Computed values

compound	case	method	remark	Ga 2p3/2 core ionization energy (relative to the vacuum level of the surface with no adsorbate, calibrated using one experimental peak) [eV]
bare β-Ga₂O₃ (010) surface	surface Ga atom (bonded to 3 O, and to O of the adsorbate; 0.4 Å below the adsorbate-free surface's top heavy atom) beside intact adsorbed HCOOH, at a coverage of 0.73/nm²	PBEsol ΔSCF on r2SCAN+rVV10 geometries	its lab check passed, but had no case like this; the surface is metastable, as it has a lower form; its calibration, in a metal, may not carry over; at best metastable, as a reacted form is lower; a bond of the surface opens	1123.17